Computed values

crystal  method  remark  result
a single Pt adatom on Rh(111) under 1.5% of biaxial tension  RPBE  the same calculation in r2SCAN+rVV10 missed its lab check on metal adatoms  adatom adsorption energy, E_ads = E(slab+atom) − E(slab) − E(atom) -4.060 eV
the gas-phase oxidative addition Ir(EtCp) + HBr → IrH(EtCp)Br  ωB97X-D3(BJ)  -  separation in the product of the bromine and hydrogen atoms whose bond was cleaved 2.81 Å; residual Br···H Mayer bond order in the product after cleavage of that bond 0.00; length of the newly formed Ir–Br bond in the product 2.39 Å; Mayer bond order (MBO) of the newly formed Ir–Br bond in the product 0.91; length of the newly formed Ir–H bond in the product 1.60 Å; Mayer bond order (MBO) of the newly formed Ir–H bond in the product 0.93